Calculated properties

compound, space group, system, method, remark, net moment [μB/atom], measured
CrSe2 (chromium diselenide), -, 2D sheet, PBEsol, not the ground state, 0.72, -
Mn5FeSn2, "Amm2, orthorhombic", -, PBE, -, 1.31, -
K3VO3F2, "Fmm2, orthorhombic", -, PBE+U, -, 0.00, -
MnZnO3, "R32, rhombohedral", (0001)-plane biaxial strain: +3%, HSE06, -, 0.00, -
bcc iron, -, at 2 GPa, r2SCAN, -, 2.60, "Fe (bcc, Im-3m) at ambient pressure: saturation moment per atom 2.2 μB"
VReS3Te, P3m1, on the lattice of MoReS3Te, vdW-DF-cx, -, 0.11, -
KFeCl3, "Pnma, orthorhombic", -, PBEsol, -, 0.80, -
La4Al3FeO12, "Im-3m, cubic", (001)-plane biaxial strain: +1.2%, LDA, -, 0.25, -